Calculated properties

SiHF$_2$-SiH$_3$ + CH3CO3H reaction (aqueous Si-Si oxidation, cluster model of Si), 3 extra explicit H2O, [etchant] = 1 M, multistep oxidation pathway by ωB97M-V/C-PCM//B3LYP-D4 (remark: this method missed its lab check; the change with temperature is unreliable) => log10 of the Eyring rate per bond in s⁻¹ (80 °C, 1 mol/L of etchant) 0.2
CH$_3$C(CH$_2$)CH$_2$* → CH$_3$C(CH)CH$_2$* + H* on Mo(110) by optB88-vdW//rev-vdW-DF2 (remark: not checked against measurements) => reaction energy (each species adsorbed separately) -0.37 eV
cubic diamond (carbon), Ti substitutional by DD-RSH-CAM (remark: less sure for a partly filled d or f shell; this method missed its lab check) => transition level above valence band (+1/0) 0.20 eV, transition level below conduction band (+1/0) 5.35 eV, transition level above valence band (0/-1) 4.27 eV, transition level below conduction band (0/-1) 1.29 eV
dissociation of adsorbed AlHF$_2$ into adsorbed AlF$_2$ and H on the Al/Ir-terminated IrAl(110) surface by harmonic transition-state theory on optB88-vdW//rev-vdW-DF2 (remark: the same calculation in rev-vdW-DF2 missed its lab check on barriers) => log10 of the backward rate constant in s⁻¹ (300 °C, per site at unit coverages) 11.3, log10 of the reaction probability per collision from the gas (300 °C) 0.0
GaN (space group P63mc) with 1.39% Sn occupancy of the Ga sites (6.1×10²⁰ Sn atoms per cm³), neutral dopants arranged periodically, fixed undoped r2SCAN cell, without spin-orbit interaction by r²SCAN (remark: not checked against measurements) => shift of the valence band edge on doping (aligned at the host's cores) -0.027 eV, spectral weight kept by the valence band edge 99 %, share of the valence band edge on Sn 0.1 %, shift of the conduction band edge on doping (aligned at the host's cores) -0.098 eV, spectral weight kept by the conduction band edge 98 %, share of the conduction band edge on Sn 2.1 %
reaction CN* → C* + N* on Hf/N-terminated HfN(100) by rev-vdW-DF2 (remark: this method missed its lab check; the program warned about an electronic state; a much lower path may exist) => activation barrier from the adsorbed reactant 3.37 eV
magnesia (Fm$\bar{3}$m), tensile loading in the [110] direction, uniaxial stress state by HSE06 on r²SCAN geometries (remark: the same calculation in r2SCAN missed its lab check; in r2SCAN an instability sets in before the peak) => ideal tensile strength (estimated at r2SCAN's peak strain) 34.1 GPa
rutile germanium oxide (P4$_2$/mnm), interstitial Na, at the lowest point of the migration energy curve by PBEsol (remark: not checked against measurements) => relaxation volume (charge +1, Fermi level at the valence band top) 13.5 Å³, relaxation volume (charge +1, Fermi level at the conduction band bottom) 21.8 Å³
Rh (Fm-3m), free-standing 0.27 nm thick (110) film, 2 atomic layers, 300 K, current along [1-10] by PBEsol on rescaled r²SCAN geometries (remark: not checked against measurements) => ballistic conductance per width 7.03 G₀/nm, ballistic conductance per cross-sectional area 2.04 ×10¹⁵ S/m², ratio to the bulk's ballistic conductance per area 0.876, ratio to the bulk's conductivity (at the same constant relaxation time) 0.842
bare AlN (10$\bar{1}$0) substrate, F atom (in F4W; bonded to W; F-W 1.83 Å) of reacted WF6 (split into F4W (on Al and N) and 2 × F (on Al)), surface coverage 1.08 nm⁻² by r²SCAN+rVV10 (remark: other products may be lower) => height above the adsorbate-free surface's top heavy atom 2.2 Å
amorphous Ga-Zn oxide (Ga:Zn = 1:1), 36 Zn atoms, defect-free, quenched sample 1 by r²SCAN (remark: not checked against measurements; a learned potential made the glass) => standard deviation over atoms of the initial-state Zn 1s shift 0.36 eV, lowest initial-state Zn 1s binding-energy shift (relative to their mean) -1.14 eV, highest initial-state Zn 1s binding-energy shift (relative to their mean) 0.61 eV
Pca2₁ Hf$_{0.5}$Zr$_{0.5}$O$_2$ with 12.5% Dy on cation sites, compensated by vacancies on 3.12% of O sites, unstressed, disorder represented by a single Hf$_{14}$Zr$_{14}$Dy$_4$O$_{62}$ quasirandom cell by r²SCAN+rVV10 => mean static permittivity (at fixed strain) 24.1, static permittivity along the long axis a (at fixed strain) 20.5, static permittivity along b (at fixed strain) 24.1, static permittivity along the polar axis c (at fixed strain) 27.8
Si(111) whose top-layer Si atoms each carry one H, etch step (*Si)GeBr3 + HF(g) → *SiH + GeBr3F(g) (HF breaking the last Ge-Si back bond), surface area of 1.15 nm² per cell by HSE06-D3(BJ)//r²SCAN+rVV10 with a ωB97M-V cluster correction (remark: not checked against measurements) => adsorption energy before reaction (negative if bound) -0.22 eV, reaction energy (from the separated reactants to the separated products) 0.47 eV, reaction energy (from the separated reactants to the adsorbed products, before desorption) 0.09 eV, desorption energy of the gaseous product 0.39 eV
W_5 on clean TiN(100), lowest-energy structure found, unreacted with the surface by RPBE (remark: the same calculation in r2SCAN+rVV10 missed its lab check; the program warned about an electronic state) => binding energy per atom against isolated adatoms (positive if bound) 2.51 eV, energy to detach one atom as an isolated adatom 3.23 eV, energy per atom relative to the bulk metal 2.36 eV, binding energy per atom against free atoms (positive if bound) 5.29 eV, energy to split into adsorbed clusters of 3 and 2 atoms 4.47 eV
low quartz (silicon dioxide), O interstitial, charge -1, C1 symmetry, atom: the defect's O, with 2 Si and 1 O as neighbours by r²SCAN => on-site force constant (stiffest axis, with all other atoms held) 25.3 eV/Å², on-site force constant (middle axis, with all other atoms held) 18.5 eV/Å², on-site force constant (softest axis, with all other atoms held) 5.01 eV/Å²
gaseous BiCl, name: bismuth monochloride by ωB97M-V//ωB97X-D3(BJ) (remark: not checked against measurements) => vertical ionization energy 8.21 eV, adiabatic ionization energy 8.17 eV, vertical electron affinity 1.52 eV, adiabatic electron affinity 1.73 eV, anion vertical detachment energy 1.75 eV
hafnium-doped R3m InGaZnO$_4$ with a dopant concentration of 3.1×10²¹ cm⁻³ (25% of the indium sites), crystalline, Ga and Zn in distinct layers, ordered neutral dopants, lattice constants fixed at pristine r2SCAN values, SOC neglected by HSE06 on r²SCAN geometries (remark: this method missed its lab check) => computed change in the band gap (undoped host with as many electrons in jellium) -0.244 eV, rise of the absorption edge (undoped host with as many electrons in jellium) 1.878 eV, optical effective mass (undoped host with as many electrons in jellium) 0.610 m_e, unscreened plasma energy (undoped host with as many electrons in jellium) 2.63 eV
vapor-phase oxidative addition (OA) step NiCl$_2$ + Si$_2$H$_6$ → Ni(SiH$_3$)$_2$Cl$_2$ by ωB97X-D3(BJ) (remark: spin-contaminated) => transition-state entropy at 298 K and 1 bar (relative to the separated reactants, singlet path) -161.5 J/(mol K), zero-point contribution to the transition-state enthalpy (relative to the separated reactants, singlet path) 3.7 kJ/mol
non-crystalline InGaZnO$_4$, reaction In-O + H2O → In-OH + H-O of one molecule with one In-O bond, at one 2.27 Å bond picked as typical, with the attacked In bonded to 6 O, and the leaving O to 2 Ga, 1 Zn and 1 In at angles of 95°, 96° and 96° to the bond by r²SCAN+rVV10 (remark: barely checked against measurements; a learned potential made the glass; other bonds change too; probably about 0.2 eV too low, to judge by coupled cluster on molecules; the search is unsure in glasses with a metal; the attacked bond doesn't fully break; a higher saddle may lie on the way) => transition-state energy (relative to the free gas and the empty glass) 1.16 eV
gas-phase dissociation MnCpF⁺ → MnF⁺ + Cp by ωB97M-V//ωB97X-D3(BJ) (remark: not checked against measurements) => dissociation energy at 0 K 3.06 eV
P42/nmc tetragonal HfO$_2$ containing 12.5% titanium on the metal sites, in-plane lattice fixed to the polar phase's (001) plane at -2% biaxial strain, most stable orientation of this phase, one Hf$_{28}$Ti$_4$O$_{64}$ special quasirandom structure by LDA (remark: not checked against measurements; the tetragonal cell is distorted, and is tetragonal only on average) => shortest edge of the pseudocubic cell 4.838 Å, middle edge of the pseudocubic cell 5.053 Å, longest edge of the pseudocubic cell 5.181 Å
gas-phase dissociative ionization e⁻ + HfCl(NMe2)3 → HfCl(NMe2)2 + NMe2⁺ + 2 e⁻ by B2GP-PLYP-D3(BJ)//ωB97X-D3(BJ) (remark: not checked against measurements; a ground state's spin is unsure; the ion is taken intact, though it has a lower isomer) => thermochemical threshold energy at 0 K 13.11 eV
product complex for the gas-phase ligand-exchange reaction TiF$_4$ + Al(CH$_3$)$_2$Cl → TiClF$_3$ + Al(CH$_3$)$_2$F, spin multiplicity 1 by ωB97X-D3(BJ) => Al-F distance (bond that the reaction forms) 1.83 Å, Al-F Mayer bond order (bond that the reaction forms) 0.55
CH$_3$C(CH$_2$)CH$_3$ adsorbate on the Al/Ni-terminated NiAl(110) facet by detailed balance with unit sticking on optB88-vdW//rev-vdW-DF2 (remark: the same calculation in rev-vdW-DF2 missed its lab check on binding energies) => log10 of the desorption rate constant in s⁻¹ (200 °C) 10.2, log10 of the desorption rate constant in s⁻¹ (300 °C) 11.1, log10 of the desorption rate constant in s⁻¹ (400 °C) 11.7
the gas-phase reaction RuCp2 + C6H5OH → Ru(OC6H5)Cp + CpH, second reactant: a molecular model of a phenolic hydroxyl; surface modeled: an oxidised carbon mask, or a resist by r²SCAN-D4//ωB97X-D3(BJ) (remark: not checked against measurements; the new group bends back onto the metal, which a surface may not allow) => reaction enthalpy at 298 K 213.2 kJ/mol
amorphous HfO2 with 6.7 OH per nm², reaction O-[C3H9Si]* + Hf(NMe2)4 → O-Hf(NMe2)3* + [C3H9Si]NMe2 (Hf(NMe2)4 = tetrakis(dimethylamido)hafnium) at a full inhibitor layer of methoxytrimethylsilane (bound by SiMe3(OMe) + H* → SiC3H9* + CH4O; 2.5 per nm²), 1.19 nm² cell by optB88-vdW//r²SCAN+rVV10 (remark: not checked against measurements; one patch of a glass that a learned potential made; other bonds change too) => reaction energy (from the separated reactants to the adsorbed products) -0.54 eV, reaction energy (from the separated reactants to the separated products) -0.29 eV
monoclinic ZrO2 (P21/c), As on Zr's site, charge 0, spin 1/2, about C1 symmetry, nucleus: O with 3 Zr at 2.10 to 2.18 Å, 2.62 Å from the atom with the most spin by HSE06 (remark: this charge is never the stable one) => isotropic ¹⁷O hyperfine coupling a -42.0 MHz, axial ¹⁷O hyperfine coupling b (A∥ = a + 2b) -12.7 MHz, quadrupole coupling eQVzz/h of ¹⁷O -0.76 MHz, field-gradient asymmetry η 0.67, net spin on the atom (in its Voronoi cell) 0.083 electrons, net s spin on the atom (in its PAW sphere) 0.005 electrons
CH$_3$CH$_2$CH$_3$* on Si-terminated C54-TiSi$_2$(111) by rev-vdW-DF2 (remark: this method missed its lab check on binding energies) => harmonic free energy of adsorption at 10 Pa (200 °C) 0.77 eV, harmonic free energy of adsorption at 10 Pa (300 °C) 0.98 eV, harmonic free energy of adsorption at 10 Pa (400 °C) 1.18 eV
gaseous LaCl2I, name: dichloroiodolanthanum by ωB97M-V//ωB97X-D3(BJ) => vertical ionization energy 9.65 eV
gaseous TaI4, name: tantalum tetraiodide by CCSD(T)//ωB97X-D3(BJ) (remark: not checked against measurements) => vertical ionization energy 6.53 eV, adiabatic ionization energy 6.59 eV, adiabatic electron affinity 2.41 eV
clean Ru(0001) surface, reaction AlEt3 → AlEt2* + Et* (AlEt3 = triethylaluminium) at a full inhibitor layer of aniline (bound by aniline → C6H6N* + ½ H2; 1.9 per nm²), less one molecule per cell,, supercell area 1.57 nm², p$_{gas}$ = 10 Pa by transition-state theory on r²SCAN+rVV10 (remark: not checked against measurements; an unconfirmed saddle; with estimated vibrations) => log10 of the reverse rate constant in s⁻¹ (250 °C) 11.9, log10 of the forward rate per site in s⁻¹, ignoring the reverse reaction (250 °C) 4.3
Ta(NH$_3$)F$_5$* isomerization to Ta(NH$_2$)(HF)F$_4$* on ε-TaN(10$\bar{1}$1) (N termination) by harmonic transition-state theory on rev-vdW-DF2 (remark: this method missed its lab check on barriers; the barrier may be far too high, as the path may not begin at the reactant's lowest pose; only an estimate, as no saddle converged) => log10 of the forward rate constant in s⁻¹ (200 °C) -12.5, log10 of the forward rate constant in s⁻¹ (300 °C) -8.0, log10 of the forward rate constant in s⁻¹ (400 °C) -4.8, log10 of the backward rate constant in s⁻¹ (300 °C) 1.3